PBEsol gives substitutional Sc on the Ca site (Sc_Ca) in cubic BaCaFeO₆Sr (F4̄3m) (substituted fraction x = 1/4) a substitution energy of -3.60 eV.

PBEsol gives substitutional Fe on the Mn site (Fe_Mn) in orthorhombic Mn₂Ni₅Si (Pbam) (substituted fraction x = 1/8) a substitution energy of 0.35 eV.

HSE06 predicts that substitutional B on the C site (B_C) (site 1 of 2) in trigonal CMo₂ (P3̄1m) (substituted fraction x = 1/9) has a substitution energy of 0.09 eV.

r2SCAN gives substitutional Zn on the Ag site (Zn_Ag) (6-fold site) in monoclinic AgO₃Te (P2₁/m) (substituted fraction x = 1/8) a substitution energy of -0.69 eV.

r2SCAN predicts that Ir substituting for Pt in SrPt2Cd4 (P42/mnm) (1 in 8) has a substitution energy of 1.43 eV.

r2SCAN gives substitutional W on the Ta site (W_Ta) (site 3 of 3) in rhombohedral C₃HfTa₃ (R3m) (substituted fraction x = 1/12) a substitution energy of 0.68 eV.

WC gives substitutional Mg on the Ga site (Mg_Ga) (site 1 of 4) in orthorhombic As₃Ga₆P₂Sb (Pmm2) (substituted fraction x = 1/12) (remark: doubtful: it includes the strain energy of another functional's geometry) a substitution energy of 0.34 eV.

MACE-MPA-0 (machine-learned potential) gives V substituting for Mn (next to 4 Fe, 4 Mn and 4 Ni) in Mn3Fe3PtNi (P4mm) (1 in 12) a substitution energy of -0.51 eV.